Simulation summary

Task: estimate the vdW-DF3-opt1 result for trigonal TiSn4S4Se6 in #156 (+2.25% (0001) biaxial strain).
Answer: total energy per atom referenced to zero strain 8.860 meV per atom and ⟨σ∥⟩ (tension positive) 2.625 GPa